Calculated properties

[PBEsol] MgCdCl4, two-dimensional structure, -2% in-plane uniaxial strain perpendicular to the shortest lattice vector: ionization energy = 7.87 eV
[revTPSS] ZnMnTe2 in No. 47, +2.25% biaxial strain parallel to (010): net moment = 0.00 μB/atom
[PET-MAD-S 1.6 (machine-learned potential)] rock-salt ScSe in Fm-3m (remark: doubtful: it includes the strain energy of another functional's geometry): energy relative to the P-3m1 structure = -143.6 meV/atom
[rev-vdW-DF2] γ-GeTe in Pnma, +2% biaxial strain in the (001) plane, other dimensions held: theoretical smallest direct gap = 0.600 eV
[LDA] Si5GeSb8 in No. 6, ε = +3% along [100], all other strain components zero (remark: doubtful): density of states within about 0.4 eV of the Fermi level = 0.309 states/eV per atom
[LDA] In2GaAlO6 in No. 8: energy of formation = -2.16 eV/atom
[rVV10] MoRuSe2Te2 in P2/m, at 2 GPa: density of states within about 0.2 eV of the Fermi level = 0.435 states/eV per atom
[PBE0@PBE] Al2SeS, two-dimensional structure: theoretical smallest direct gap = 3.256 eV
[SCAN] MnCu7Sb4 in No. 38: density of states within about 0.4 eV of the Fermi level = 0.347 states/eV per atom, spin polarisation near the Fermi level = -14.08 %, largest spin moment on one atom = 3.625 μB
[PBE] Nb2Se3 in No. 11: density of states within about 0.2 eV of the Fermi level = 0.494 states/eV per atom
[RPBE] Cd6S3Se2Te in No. 156 (remark: doubtful: it includes the strain energy of another functional's geometry): energy of formation = -0.56 eV/atom
[PBEsol] Na5F3Cl2 in R-3m, at 3 GPa: volume = 14.9 Å³/atom